Simulation summary

Task: estimate the rev-vdW-DF2 result for diffusion of the Al self-interstitial in bulk Al3Sc (remark: the same calculation in r2SCAN missed its lab check).
Answer: activation barrier for migration 0.05 eV

Task: estimate the RPBE result for the Zr–vacancy pair moving on the Pt sublattice in face-centered cubic Pt (path: the lowest for long-range travel).
Answer: migration energy ΔE_m 1.34 eV